DFT results

Formula & Space group & Case & Functional & Remark & Result \\
\hline
GeSi2N4 & Pm & +3% biaxial strain in the (001) plane, other dimensions held & HSE06@PBE & - & calculated band-gap energy 4.5 eV \\
cubic Mo6GaAl & Pm-3 & - & MACE-MPA-0 (machine-learned potential) & without LO-TO splitting & highest phonon wavenumber at q = 0 (without LO–TO splitting) 318 cm-1 \\
cubic Ca3ZnS4 & Pm-3m & - & r²SCAN & - & formation energy -1.9 eV per atom \\
orthorhombic Al2TaNbO8 & Pnc2 & (100) biaxial strain, ε = -0.75% & r²SCAN & doubtful & hole eff. mass (directional harmonic avg.) 1.500 m₀ \\
monoclinic In2AsAlN4 & Pm & - & GGA-PBEsol & - & calculated band-gap energy 0.3 eV \\
monoclinic Nb2S5 & P2/m & under an applied pressure of 7.5 GPa & GGA-PBE & - & calculated band-gap energy 0.0 eV \\
NbRu2Al & P4/mmm & +2.4% uniaxial strain along [100] & GGA-PBE & - & D(E) averaged from about 0.2 eV below to about 0.2 eV above E_F 0.325 states/eV per atom; ΔE vs. the undeformed cell 7.116 meV/atom; uniaxial stress (tension positive) 6.518 GPa \\
Si & C2/m & +0.8% biaxial strain in the (001) plane & GFN1-xTB (tight binding) & - & ΔE vs. the undeformed cell 1.115 meV/atom; average of the two in-plane principal stresses (tension taken as positive) 0.969 GPa \\
Ga3PAsSb & P3m1 & - & GGA-PBE & - & D(E) averaged from about 0.2 eV below to about 0.2 eV above E_F 0.029 states/eV per atom \\
orthorhombic SnGeSi2O8 & Cmmm & - & RPBE+D3 & - & conduction-band effective mass 0.28 m₀ \\
rhombohedral Fe2Co4SbSi & R-3m & - & GGA-PBE & - & net magnetic moment μ 1.2 Bohr magnetons per atom \\
rhombohedral HfZr3CN3 & R3m & uniaxial strain ∥ [1-100]: +1% & PET-OMat-S (machine-learned potential) & - & volume 12 Å3/atom \\
Ta3NbSi4 & Pmmm & - & revTPSS & - & D(E) averaged from about 0.2 eV below to about 0.2 eV above E_F 0.581 states/eV per atom \\
Ti5TaAl2C4 & P3m1 & +1.2% biaxial strain in the (0001) plane & r²SCAN & - & D(E) averaged from about 0.4 eV below to about 0.4 eV above E_F 0.306 states/eV per atom; ΔE vs. the undeformed cell 4.510 meV/atom; average of the two in-plane principal stresses (tension taken as positive) 4.825 GPa \\
α-germanium(IV) nitride & - & - & r²SCAN & - & volume 12 Å3/atom \\
rhombohedral SnSi6C7 & R3m & - & PET-OMat-S (machine-learned potential) & - & elastic stiffness coefficient c44 121.7 GPa; polycrystalline Poisson's ratio ν (Hill average) 0.184; Vickers hardness (empirical model) 22.50 GPa; longitudinal sound speed in the polycrystalline material 9.926 km s⁻¹; polycrystalline shear wave velocity 6.176 km s⁻¹; θ_D from the mean sound velocity 903.8 K \\